Computed values

Calculations on 2H-WTe2 with rev-vdW-DF2 yield a stiffness matrix element C33 of 46.99 GPa, a stiffness matrix element C44 of 21.21 GPa and a Poisson's ratio (Hill) of 0.177.
With MACE-MPA-0 (machine-learned potential), we obtain for PbSnSeTe (P4/mmm) (+1.5% biaxial strain in the (001) plane) a volume per atom of 33 Å^3/atom.
With DFT (PBEsol), we obtain for PdMnSbBi (P3m1, no. 156) (under biaxial strain of +1.5% in the (0001) plane) a strain component in the direction normal to (0001) of -1.618 %.
Calculations on HfSSe (P3m1, no. 156) with DFT-LDA yield a volume per atom of 22 Å^3/atom.
Calculations on In6P3As2Sb (P-4m2, no. 115) with DFT (PBE) (remark: doubtful: it includes the strain energy of another functional's geometry) yield an enthalpy of formation of -0.2 eV per atom.
With DFT (PBEsol), we obtain for BaPbSn2O6 (I4mm, no. 107) an average electron effective mass of 0.21 m_e.
With HSE06@PBE, we obtain for a 2D slab of Ge2SSe (biaxial in-plane strain ε = +2.4%) a theoretical minimum direct band gap of 1.988 eV.
Calculations on Y5InN6 (C2/m, no. 12) with DFT (PBE) (remark: doubtful: it includes the strain energy of another functional's geometry) yield an enthalpy of formation of -1.4 eV per atom.
Calculations on AuCuSn2 (P-3m1, no. 164) (under biaxial strain of -1.5% in the (10-10) plane) with PET-MAD-S 1.6 (machine-learned potential) yield a strain energy per atom of 3.323 meV/atom and an average of the two in-plane principal stresses (tension taken as positive) of -1.740 GPa.
Calculations on GaRu2Al (Fm-3m) with PET-OMat-S (machine-learned potential) yield a volume per atom of 14 Å^3/atom.
Calculations on Sr2ZrTiO6 (P4/mmm, no. 123) (under 15 GPa) with PET-OMat-S (machine-learned potential) (remark: without LO-TO splitting) yield an ω_max(Γ) of 897 cm⁻¹.
Calculations on a 2D slab of SnS2 (biaxial in-plane strain ε = +4%) with TPSS yield an ionisation energy of 7.1 eV.
Calculations on Zn2SSe (P3m1, no. 156) with DFT (PBE) yield a static k value of 10.
With HSE06@PBE, we obtain for SnSi5C6 (Cm, no. 8) (under uniaxial strain of +1.5% in the [001] direction) a theoretical minimum direct band gap of 3.322 eV.
With r2SCAN meta-GGA, we obtain for B2 RuHf (remark: without LO-TO splitting) an ω_max(Γ) of 170 cm⁻¹.
With rigid-ion Morse (force field), we obtain for Ruddlesden-Popper Ba2ZrO4 a stiffness matrix element C44 of 29.64 GPa, a Poisson's ratio (Hill) of 0.288, a longitudinal sound velocity vl (polycrystalline) of 5.549 km/s, a shear sound speed (polycrystalline) of 3.026 km/s and a Debye temperature from elastic constants of 390.5 K.